non-defective Al–Sn bond near the interface of amorphous Al2O3 on the SnO(001) surface, 0.7 Å into the SnO from interface 1, total charge 0, reaction: Al-Sn + HF → Al-F + H-Sn by RPBE (remark: one path at one site in one model; may include a change elsewhere in the stack; not checked against measurements) → initial-state energy relative to the isolated neutral site and gas-phase HF 0.11 eV
an O vacancy near the interface of orthorhombic Hf0.5Zr0.5O2(100) on amorphous SiO2, 5.0 Å into the amorphous SiO2 from interface 1, total charge 0, reaction: Si-Si + HF → Si-F + H-Si by r2SCAN+rVV10 (remark: one path at one site in one model; may include a change elsewhere in the stack; not checked against measurements) → initial-state energy relative to the isolated neutral site and gas-phase HF -0.57 eV, apparent reaction barrier measured from the isolated neutral site and gaseous HF 0.69 eV, final-state energy relative to the isolated neutral site and gas-phase HF -2.39 eV
non-defective Ga–O bond near the interface of amorphous SiO2 on the β-Ga2O3(-201) surface, 0.0 Å into the β-Ga2O3 from interface 1, total charge 0, reaction: Ga-O + HF → Ga-F + H-O by r2SCAN+rVV10 (remark: one path at one site in one model; may include a change elsewhere in the stack; not checked against measurements) → initial-state energy relative to the isolated neutral site and gas-phase HF -0.13 eV, final-state energy relative to the isolated neutral site and gas-phase HF -0.02 eV